Computed values

Within HSE, a •N≡Si2Al dangling bond with the N replaced by O, near the interface of Si3N4 on polar-face Al0.25Ga0.75N (1.1 Å into the a-Si3N4 layer from interface 1 with the (0001) metal face of Al0.25Ga0.75N) (remark: one site in one model; shallow levels aren't counted) is found to have a q (E_VBM ≤ EF ≤ E_CBM, Al0.25Ga0.75N) of 0.00 e.

a Ga dangling bond (backed by three N) with Zn in place of the Ga near the interface of Al2O3 on Al0.25Ga0.75N(0001) (depth 0.8 Å in the Al0.25Ga0.75N, Ga-polar (0001) face against Al2O3, interface 1) was studied in HSE (remark: one site in one model; shallow levels aren't counted), where its q (E_VBM ≤ EF ≤ E_CBM, Al0.25Ga0.75N) equals 0.00 e.